Computed values

Compound; Space group; System; Theory; Remark; Result
amorphous SiO2 with 4.1 F atoms/nm²; -; band of the symmetric Si-F stretch of F bonded to Si (one mode per cell), 1.5 nm² supercell; rev-vdW-DF2; one small patch, and a learned potential made the glass; average length of the bonds undergoing the stretching vibration 1.591 Å
one Cu atom on free-standing graphene with a single C vacancy under 4% biaxial tensile strain; -; relaxed adsorption geometry; r2SCAN+rVV10; -; "Bader charge of Cu 0.67 e; Hirshfeld spin moment of Cu 0.83 μB; M_tot 3 μB; minimum Cu–C distance 1.85 Å"
CH3CHCH2 adsorbed on Ir(211) precovered with 3.7 O per nm²; -; 1.09 nm² cell; rev-vdW-DF2; -; "net QTAIM charge on the adsorbate 0.07 e; work-function difference between the surface with and without the adsorbate -0.55 eV; ω_max of the adsorbate (harmonic) 3106 cm⁻¹"
C40 MoSi2; -; hydrogen interstitial (H_i); DD-RSH-CAM + a hydrogenic model with r2SCAN's band mass; "an unsure finite-size correction; this method missed its lab check"; "(0/+1) defect level above the top of the valence band 0.36 eV; (0/+1) defect level below the bottom of the conduction band 0.00 eV"
amorphous InGaZnO4 of low density (5.53 g/cm³); -; "Ga atom (bonded to 4 O; 3.74 Å from the defect) at interstitial H (charge -1; as a hydroxyl; nearest metals In at 2.6 Å, In at 2.7 Å, In at 2.9 Å, Ga at 3.1 Å and In at 3.3 Å)"; LAK on r2SCAN geometries; "such values missed their lab check; a learned potential made the glass; metals trap two of the electrons, and in HSE06 such forms are almost never as stable as charge +1"; ⁷¹Ga QCC (C_Q) -23.0 MHz
aqueous Si(CH3)(NH2)2-NHSiH3 + F⁻ reaction (Si–N cleavage, SiCN cluster model); -; with 3 extra explicit water molecules and 1 M etchant, via an associative route; DLPNO-CCSD(T)/CBS//B3LYP-D4 plus ωB97M-V/SMD solvation; this method missed its lab check; "G_rel of the reactant complex (RC) at 25 °C, with the infinitely separated reactants set to zero 26.7 kJ mol⁻¹; free energy of the Si–F bond-forming transition state TS1 relative to the isolated reactants at 25 °C 76.0 kJ mol⁻¹; relative free energy ΔG of the adduct IM1 at 25 °C (separated reactants taken as zero) 59.6 kJ mol⁻¹; relative Gibbs energy of TS2 (hydrogen transfer, 25 °C, separated reactants as zero) 94.5 kJ mol⁻¹; second-intermediate free energy referenced to the free reactants (adduct, 25 °C) 84.0 kJ mol⁻¹; product-complex free energy at 25 °C, referenced to the free reactants 60.5 kJ mol⁻¹"
ZrHfO4; #4; carbon replacing zirconium (C_Zr), atomically ordered alloy, growth limit most favourable to defect formation, carbon and zirconium chemical potentials of -1.89 and -9.04 eV, respectively, measured from the elements; r2SCAN with HSE06 band edges; "an unsure finite-size correction; not checked against measurements"; E_form at the VBM (q = -4) 20.24 eV
the intermediate in the aqueous oxidation of the Ge-Ge bond of GeH(OH)2-GeH3 (a cluster model of germanium) by H2O2; -; "3 further explicit waters, etchant at 1 mol/L, multistep oxidation; at this point: adduct"; ωB97M-V/SMD//B3LYP-D4; -; "Wiberg bond order between the central Ge and the leaving Ge 0.91; IAO charge on the central Ge atom 1.02 e; net atomic charge of the leaving Ge from IAO population analysis 0.22 e"
bare Mo(110) surface; -; "F atom (bonded to B, and to Mo of the surface; one of 3 alike) of intact adsorbed BF3, areal coverage of 0.89 per square nanometer"; RPBE ΔSCF on r2SCAN+rVV10 geometries; not checked against measurements; F 1s binding energy shift relative to F bonded to B in gas-phase BF3 (work function of the adsorbate-free surface added) -4.14 eV
dissociation of adsorbed CH2CHCO into adsorbed CHCHCO and H on Co(0001); -; -; harmonic transition-state theory on RPBE//rev-vdW-DF2; -; "log10 of the forward rate coefficient in s⁻¹ at 200 °C 9.2; log10 of the forward rate coefficient in s⁻¹ at 300 °C 9.9; log10 of the forward rate coefficient in s⁻¹ at 400 °C 10.5; lg(k_rev/s⁻¹) at 300 °C, site-normalised, unit coverages 8.3"
TaTiN2; #141; copper replacing titanium (Cu_Ti), atomically ordered alloy; RPBE on r2SCAN geometries; not checked against measurements; E_sol(Cu), μ_Cu = E_bulk(Cu), μ_Ti = E_bulk(Ti) 3.71 eV
TiAl2; #65; titanium vacancy (V_Ti), with b the longer of the a and b axes; r2SCAN meta-GGA; "this method missed its lab check on diffusion in compounds; a lower path may exist; uses lower magnetic states in which it wasn't relaxed"; "migration energy E_m (∥ c) 3.44 eV; activation energy for diffusion along c (formation + migration), stoichiometric crystal at 300 °C 4.85 eV; migration energy along c, referenced to the lowest-energy metastable state on the migration path 2.45 eV"
Re; #194; slip by 1/3[-12-10] on the (10-10) plane, 3% tensile strain normal to the plane, including the work done against the constant normal stress; r2SCAN meta-GGA; -; length of the slip vector, b 2.759 Å
gas-phase EI fragmentation pathway SiHFClBr + e⁻ → SiHFBr + Cl⁺ + 2e⁻; -; -; PBE0-D3(BJ)//ωB97X-D3(BJ); not checked against measurements; thermodynamic energy threshold E_thr at 0 K 17.68 eV
beta-MgPd3; Pm-3m; -; r2SCAN + Boltzmann transport; this method missed its lab check; "resistivity due to electron-phonon scattering at 295 K 8.29 uOhm cm; resistivity due to electron-phonon scattering at 373 K 10.6 uOhm cm; resistivity due to electron-phonon scattering at 673 K 18.8 uOhm cm"
BN; F-43m; perfect 60° dislocation, Burgers vector 1/2⟨110⟩, line along ⟨110⟩, glide plane (111), lowest core structure found, dipole array with cores 12 Å apart; r2SCAN meta-GGA; not checked against measurements; "smallest B-N bond distance at the N core of the dislocation 1.44 Å; length of the most extended boron–nitrogen bond at the nitrogen core 1.79 Å; N-N bond length at the N core 1.47 Å"
clean NiSi(010) (Pnma setting, b the shortest axis); -; "Si atom (in F3Si; bonded to 3 F, and to Si of the surface) of reacted SiF4 (split into F3Si (on Si) and F (on Si)), areal coverage of 0.89 per square nanometer"; r2SCAN ΔSCF on r2SCAN+rVV10 geometries; "not checked against measurements; the thin slab distorts; the surface is metastable, as it has a lower form; other products may be lower"; "ΔE_B(Si 2p3/2) relative to Si bound to 4 F in SiF4(g), with the adsorbate-free work function φ added to the Fermi-referenced E_B -4.86 eV; initial-state (IS) shift of the Si 2p3/2 core-electron binding energy from that of Si attached to 4 F in gaseous SiF4, corrected by adding the adsorbate-free surface's work function -1.37 eV; relaxation contribution to the Si 2p3/2 chemical shift relative to Si bonded to 4 F in the free SiF4 molecule, after addition of the adsorbate-free substrate's work function -3.49 eV"
O(2×2)/Ru(0001) surface with hcp-site O at 1/4 ML coverage; -; "F atom (in CF; bonded to C) of reacted CF2 (split into CF (on Ru) and F (on Ru)), areal coverage of 0.99 per square nanometer"; RPBE ΔSCF on r2SCAN+rVV10 geometries; "not checked against measurements; other products may be lower"; F 1s binding energy shift relative to F bonded to C in gas-phase CF2 (work function of the adsorbate-free surface added) -4.52 eV
clean TiN(100) surface; -; full inhibitor layer of HCOOH (bound by HCOOH → CHO2* + ½ H2), 1.78 nm² supercell, coverage of 5.6 molecules/nm²; r2SCAN+rVV10; its electronic state is in doubt; "average oxygen–titanium distance for the bonds that attach the adsorbate to the surface 2.06 Å; mean net Bader charge of the largest adsorbed fragment per molecule -0.69 e; change in the cell's dipole moment from the uninhibited surface (positive if its positive end points outward) -0.75 e Å"
amorphous multicomponent oxide with In, Ga and Zn cations in a mole ratio of 1:3:2; -; "Ga atom (bonded to 4 O; 3.71 Å from the defect) at an O vacancy holding two H (charge +2; as one H on metal and a hydroxyl; the missing O was bonded to 2 In and 1 Ga; nearest metals Ga at 1.9 Å, In at 2.1 Å, In at 2.2 Å, Ga at 3.2 Å and Ga at 3.2 Å)"; r2SCAN meta-GGA; "not checked against measurements; a learned potential made the glass; without the cell's charged background, about 0.2 eV higher per unit of positive charge; with the core hole its sign may differ"; "ΔE_B(Ga 1s, initial state) with respect to the pristine-film Ga average 0.19 eV; initial-state ΔBE(Ga 1s) vs. the same atom without the defect 0.27 eV"
rutile TiO2 with 2 Al for Ti and 1 O vacancy in 16 formula units; -; lowest arrangement found, (001) film at 0% biaxial strain, space group Fmm2, the ideal rutile cell's axes a ≤ b, single domain at 0 K and fixed strain; DFT-LDA; "the same calculation in r2SCAN+rVV10 missed its lab check; functionals disagree on whether it's polar; the cell is polar, so this may be a frozen ferroelectric's response; undoped rutile TiO2 comes out much too soft"; "large-signal ε_r (E ⊥ film plane, ±1 MV/cm) 206; induced polarization along the film normal at E = 1 MV/cm 18.14 μC/cm²; out-of-plane energy storage density at 1 MV/cm 6.91 J/cm³"
gaseous Ti(iPr)(NMe2)3; -; -; PBE0-D3(BJ); -; "distance from the central Ti to the ligand C atom 2.124 Å; distance from the central Ti to the ligand N atom 1.893 Å; intrinsic atomic orbital charge on the central Ti 1.31 e; q_Bader(Ti), central atom 2.05 e"
Si(OH)3-OAs(OH)2 + HF reaction (aqueous, Si-O cleavage, As-doped oxide cluster model); -; with 3 extra explicit water molecules and 1 M etchant, via an associative route; ωB97M-V/SMD//B3LYP-D4; this method missed its lab check; "in vacuo electronic energy contribution to the free energy of activation at 25 °C -31.9 kJ mol⁻¹; continuum solvation component of the Gibbs free energy barrier at 25 °C 20.3 kJ mol⁻¹; ZPE part of the Gibbs barrier (25 °C) 7.4 kJ mol⁻¹; thermal enthalpy component of the free energy barrier at 25 °C -1.0 kJ mol⁻¹; entropic contribution (−TΔS‡) to the Gibbs free energy of activation at 25 °C 53.8 kJ mol⁻¹"
near-interface dangling-bond defect on a Si atom bonded to three other Si atoms, in ZrO2/SiO2 on (001) silicon; -; 0.6 Å into the silicon from its upper (001) interface with SiO2 (interface 1); HSE06 hybrid DFT; "one site in one model; this method failed its lab check"; "thermodynamic transition level ε(0/-1) relative to the Si valence band maximum 0.82 eV; separation of the Si conduction-band bottom from the 0/-1 charge-state transition level, E_CBM − ε 0.31 eV; (0/-1) charge transition level above the VBM of amorphous SiO2 4.78 eV; depth of the (0/-1) defect level below the conduction band edge of amorphous SiO2 2.69 eV; (0/-1) charge transition level above the VBM of amorphous ZrO2 3.91 eV; depth of the (0/-1) defect level below the conduction band edge of amorphous ZrO2 1.15 eV"
dissociation of [Ga(C4H4O6)(H2O)4]⁺ into [Ga(C4H3O6)(H2O)3], H2O and H⁺ in water; -; ligand, in any protonation state: L-tartrate; ωB97M-V/SMD//B3LYP-D4 with 12 explicit outer waters; "this method missed its lab check; the method's mean absolute error on like measurements is 1.6 log units"; "−log₁₀ K_a (T = 25 °C) 2.3; standard-state reaction Gibbs free energy (25 °C) 12.9 kJ mol⁻¹"
H at an interstitial site near the interface between (0001)-oriented 4H-SiC and its Al2O3 overlayer; -; 5.2 Å into the 4H-SiC from interface 1, the Si face, (0001), of 4H-SiC against Al2O3, bonded to 1 C + 1 Si at charge +1, bonded to 4 Si at charge -1; HSE06 hybrid DFT; "one site in one model; shallow levels aren't counted"; "thermodynamically stable charge state with E_F at the 4H-SiC valence band maximum 1 e; defect charge state with the Fermi level at the conduction band edge of 4H-SiC -1 e"
a-HfO2 slab with 6.7 surface OH per nm²; -; "reaction O-H* + HfCl4 → O-HfCl3* + HCl at a full inhibitor layer of benzenethiol (bound by PhSH + OH* → C6H5S* + H2O; 4.2 per nm²), 1.19 nm² surface unit cell"; HSE06-D3(BJ)//r2SCAN+rVV10; "not checked against measurements; from a constrained structure, not a true saddle; one patch of a glass that a learned potential made; other bonds change too"; "transition-state energy relative to the separated reactants 1.18 eV; reaction barrier from the adsorbed state 1.95 eV; change in transition-state energy on inhibition, inhibited minus uninhibited, most favourable site on each surface 2.95 eV"
reaction of [Pd(H2O)4]²⁺ with CH2N5⁻ in water to give [Pd(CH3N5)(OH)(H2O)2]⁺ and H2O; -; ligand, in any protonation state: 5-aminotetrazolate; ωB97M-V/SMD//B3LYP-D4 with 12 explicit outer waters; "this method missed its lab check; the method's mean absolute error on like measurements is 1.8 log units; a structure keeps a stray imaginary mode"; "log₁₀ K_bind (25 °C) 8.6; standard-state reaction Gibbs free energy (25 °C) -49.3 kJ mol⁻¹"
ABC-type thermal RhAl ALD on Al/Rh-terminated RhAl(110) (A = Rh(CH2CHCH2)(CO)2, B = Al(N(CH3)2)3, C = H2); -; doses: 10 Pa for 2 s then 100 Pa for 10 s then 100 Pa for 10 s, with 5 s purges; a mean-field microkinetic model on RPBE//rev-vdW-DF2 (worse than guessing on published processes); "this model missed its lab check; the model has no sink for the precursor's carbon, so any that stays limits growth; self-limited growth"; "net Al GPC at 400 °C 4.8 atoms/nm²; net Rh GPC at 400 °C 6.1 atoms/nm²"
Si-I; -; palladium on a lattice site (Pd_Si), charge +1, spin 1/2, about C3v symmetry, nucleus: Si with 4 Si at 2.35 to 2.36 Å, 3.76 Å from the atom with the most spin, mean of 3 alike; PBEsol on HSE06 geometries; the isotropic part lacks core polarization; "Fermi-contact hyperfine coupling a for silicon-29 -19.3 MHz; axial spin-dipolar term b of the ²⁹Si A-tensor (A∥ = a_iso + 2b) -4.08 MHz"
elementary step *PO → *O + *P on the Si-terminated (110) surface of Mo3Si; -; -; harmonic transition-state theory on optB88-vdW//rev-vdW-DF2; "the same calculation in rev-vdW-DF2 missed its lab check on barriers; the saddle has no imaginary mode on a rigid slab"; "log10 of the forward rate coefficient in s⁻¹ at 200 °C 11.1; log10 of the forward rate coefficient in s⁻¹ at 300 °C 11.4; log10 of the forward rate coefficient in s⁻¹ at 400 °C 11.7; lg(k_rev/s⁻¹) at 300 °C, site-normalised, unit coverages 4.5"
wurtzite AlN with Y on 41.7% of the cation sites; -; stress-free, one quasi-random Al28Y20N48 cell, single domain; r2SCAN meta-GGA; the same calculation in r2SCAN+rVV10 missed its lab check; "piezoelectric strain coefficient d33 24.6 pm/V; piezoelectric strain coefficient d31 -10.7 pm/V; piezoelectric strain coefficient d15 -5.5 pm/V; substrate-clamped piezoelectric response d33,f along c 11.48 pm/V"